Simulation summary

DFT (r2SCAN) run on self-trapped-hole peroxide state (q = +2) in a-In-Ga-Zn-O with In:Ga:Zn = 1:3:6, within a few Å of an O site at EV, original Zn–O bond distances 1.95/1.96/2.04/2.06 Å (remark: a learned potential made the glass; not checked against measurements, and a related check on crystals missed; one site in one model; the holes would rather be in the valence band) finished: trap depth Ec − Et (0/2+) = 1.95 eV, trap level Et − Ev (0/2+) = -0.49 eV
B2GP-PLYP-D3(BJ)//ωB97X-D3(BJ) run on gas-phase dissociative ionization e⁻ + HNEt2 → CH3CHNHCH2CH3 + H⁺ + 2 e⁻, parent molecule: diethylamine (remark: this method's mean absolute error is over its lab check's limit) finished: Eth (thermochemical, 0 K) = 17.35 eV
r2SCAN-D4//ωB97X-D3(BJ) run on homogeneous gas reaction IrF6 + H → IrF5 + HF (abstraction by H) (remark: the same calculation in ωB97M-V missed its lab check on activation energies; spin-contaminated; part of the path wasn't followed, so the barrier may be higher; strong spin-orbit coupling is left out) finished: TS enthalpy relative to isolated reactants (triplet surface, T = 298 K) = -18.8 kJ/mol
rev-vdW-DF2//r2SCAN+rVV10 run on OH-terminated amorphous SiO2 (4.1 OH nm⁻²), reaction Ru(chd)(CO)3 → Ru(chd)(CO)2* + CO (Ru(chd)(CO)3 = tricarbonyl(1,3-cyclohexadiene)ruthenium) at a full inhibitor layer of trimethoxy(propyl)silane (bound by Si(nPr)(OMe)3 + H* → SiC5H13O2* + CH4O; 2.8 per nm²), less one molecule per cell,, surface cell area 1.45 nm² (remark: not checked against measurements; an unconfirmed saddle; one patch of a glass that a learned potential made; the slab has a lower form) finished: apparent barrier (transition state vs. separated reactants) = 1.00 eV, activation energy from the adsorbed state = 1.66 eV, shift of the transition-state energy by the inhibitor, inhibited less uninhibited surface, each at its best site = 0.01 eV